{"compound": "Cs2SnBr4I2", "space_group": "I4/mmm", "method": "HSE06", "remark": "doubtful", "hole mass (harmonic mean over directions) [m_e]": 1.128}
{"compound": "Cl4MoO", "space_group": "I4", "method": "rev-vdW-DF2", "remark": "doubtful", "hole mass (harmonic mean over directions) [m_e]": 5.402}